PBE+D3(BJ) predicts that trigonal TiSnS3Se (No. 156) (+2.4% biaxial strain in the (0001) plane) has a lowest optical phonon frequency at Γ (imaginary shown as negative) of 31.57 cm-1.
PBE gives hexagonal CaAgAs (No. 189) (+1.6% biaxial strain in the (0001) plane) a lowest optical phonon frequency at Γ (imaginary shown as negative) of 64.90 cm-1.
MACE-MPA-0 (machine-learned potential) predicts that hexagonal CsBa2AsCl2 (No. 187) (+2.25% uniaxial strain along [11-20], other dimensions held) has a lowest optical phonon frequency at Γ (imaginary shown as negative) of 26.58 cm-1.
PBE gives InAlCuO4 (R3m) a lowest optical phonon frequency at Γ (imaginary shown as negative) of 96.42 cm-1.
PET-MAD-S 1.6 (machine-learned potential) gives orthorhombic YGaSe2H2 (No. 25) a lowest optical phonon frequency at Γ (imaginary shown as negative) of -740.1 cm-1.
MACE-MPA-0+D3(BJ) (machine-learned potential) gives WMoS2Se2 (Pm) a lowest optical phonon frequency at Γ (imaginary shown as negative) of 24.15 cm-1.
r2SCAN gives AlBN2 (R3m) (+1% biaxial strain in the (0001) plane) a lowest optical phonon frequency at Γ (imaginary shown as negative) of 318.4 cm-1.
PET-OMAD-S (machine-learned potential) predicts that rhombohedral Zn6HgTe7 (No. 160) has a lowest optical phonon frequency at Γ (imaginary shown as negative) of 17.46 cm-1.
PET-MAD-S 1.6 (machine-learned potential) gives orthorhombic V2F (No. 69) (on the lattice of Ta2F) a lowest optical phonon frequency at Γ (imaginary shown as negative) of 127.8 cm-1.
MACE-MPA-0 (machine-learned potential) gives orthorhombic TiW (No. 65) (+1.6% biaxial strain in the (010) plane, other dimensions held) a lowest optical phonon frequency at Γ (imaginary shown as negative) of 136.1 cm-1.
SevenNet-l3i5 (machine-learned potential) predicts that tetragonal indium monotelluride (No. 140) (+2% biaxial strain in the (001) plane) has a lowest optical phonon frequency at Γ (imaginary shown as negative) of -26.13 cm-1.
vdW-DF-C09 gives hexagonal YHf2Zr (No. 187) a lowest optical phonon frequency at Γ (imaginary shown as negative) of 50.76 cm-1.